Simulation summary

Zr2Co2Al (space group P4/mbm) by PET-OMat-S (machine-learned potential) => formation energy -0.44 eV/atom
GaCo₂CrC (space group P4/mmm), neutral Ga monovacancy (VGa), 30-atom cell, from the pure elements by PET-OMat-S (machine-learned potential) => formation energy 2.21 eV
MoW₃S₆Te₂ (space group P6̄m2) by r2SCANh => theoretical gap between filled and empty levels 0.195 eV
TlAt (space group Fm3̄m), (001) surface, 7.0 Å film by HSE => surface energy 0.05 J/m2